formula	symmetry	case	method	remark	result
Ni2AgCuIn8	P422	(110) surface, 4.6 Å film	HISS	doubtful: it includes the strain energy of another functional's geometry	surface energy γ 0.7 J m⁻²
Zr12Mn2CuAu	Cmmm	-	PET-OMat-S (machine-learned potential)	-	G_H 37.52 GPa; Hill Young's modulus E_H 100.0 GPa; highest zone-center phonon frequency of the computed cell 207.0 cm⁻¹; E_mix (ref. Zr6MnAu and Zr6MnCu, both Cmmm) 2.768 meV/atom; Poisson's ratio (Hill) 0.333; polycrystalline longitudinal sound velocity 4.475 km/s
TiTa(0 1 0) slab	Cmmm	8.0-Å-thick slab	EAM (force field)	-	surface energy γ 1.3 J m⁻²
Mo4Se7S	R3m	2D sheet, 2 layers thick	HSE06+D3	doubtful	electron affinity χ 3.7 eV
ZrCu4Zn	F-43m	neutral Zr vacancy, 24-atom cell, from the pure elements	WC	doubtful: it includes the strain energy of another functional's geometry	defect formation energy 2.7 eV
FrPbCO3F	P-6m2	(11-20) surface, 8.1 Å film	HSE06	doubtful: the cells may differ in a second way, such as a distortion that only some of them made, so their differences needn't come from the stated change	surface energy γ 0.2 J m⁻²
ZrTi2Co2Si3	Cmcm	-	MACE-MPA-0 (machine-learned potential)	-	formation energy -0.8 eV/atom
GaAl3As3Bi	R3m	-	PBEsol	-	formation energy -0.2 eV/atom
Fr4OCl2	-	(100)-oriented film, thickness ≈ 14 Å, indices referred to the ordered cell, Rb substituted for the outermost Fr	r2SCAN	-	electron affinity χ 1.4 eV
ScZrGa4	Imm2	-	PET-OMAD-S (machine-learned potential)	-	lowest optical phonon frequency at Γ (imaginary shown as negative) 94.49 cm⁻¹
Zr4GaSnC2	P-6m2	neutral Zr-on-Ga antisite, 32-atom supercell	r2SCAN	-	DOS near E_F (about ±0.4 eV) 0.407 states/eV per atom
Ti2Ni	I4/mcm	neutral Ni-site vacancy, supercell of 24 atoms, under nickel-rich conditions	PET-OMat-S (machine-learned potential)	-	defect formation energy 1.9 eV
Mg6La3Zn3AsP8	P321	far configuration	HSE06	doubtful: the cell, or its vacuum, may be too small for this result	pair binding energy (negative = bound) -0.006 eV
Ca6Zn5Ga(0 1 0) slab	Cmmm	15.3-Å-thick slab	SG4	-	DOS near E_F (about ±0.2 eV) 0.726 states/eV per atom
Hf2Ta3Mo3C8	P1	neutral Mo-site vacancy (site 2 of 3), 32 atoms per supercell, pure elements as reference	r2SCAN	-	defect formation energy 2.4 eV
Ba2HgO2Br2	C2/m	-	r2SCAN	-	average volume per atom 27 Å^3/atom
ScPt2Zn	P4/mmm	-	LDA	-	DOS near E_F (about ±0.4 eV) 0.277 states/eV per atom
CdF2(1 1 0) slab	P4_2/mnm	18.1-Å-thick slab	SevenNet-0 (machine-learned potential)	-	surface energy γ 0.4 J m⁻²
InAl3P4	Pm	Si at the Al position (site 2 of 3), substituted fraction x = 1/12	PET-OMat-S (machine-learned potential)	-	energy of substitution 1.2 eV
Ta4W2Mo3	P-3m1	Ti substituting for Mo (8-fold site), 1 in 12	r2SCAN	-	unit-cell parameter a 4.539 Å; lattice constant c 8.389 Å; mean distance between the dopant and its 8 nearest neighbours 2.808 Å; change in average atomic volume 0.234 %
Mo2CoNi2Si4	Imm2	-	r2SCAN	-	DOS near E_F (about ±0.4 eV) 0.470 states/eV per atom; G_H 72.89 GPa; Hill Young's modulus E_H 193.9 GPa; Poisson's ratio (Hill) 0.330; polycrystalline longitudinal sound velocity 6.700 km/s; polycrystalline transverse sound velocity 3.373 km/s
CdZn5SeTe5	P3m1	I substituting for Se, 1 in 4	HSE06	-	theoretical HOMO-LUMO gap 0.000 eV
alpha-GeTe	-	Fe at the Ge position, doped with 3.7% iron	r²SCANh	-	cell spin magnetic moment 4 μ_B; maximum local spin moment 3.506 μ_B
Ga8N7P	Cm	neutral N-site vacancy (site 1 of 5), 32 atoms per supercell, pure elements as reference	r2SCAN	-	defect formation energy 3.1 eV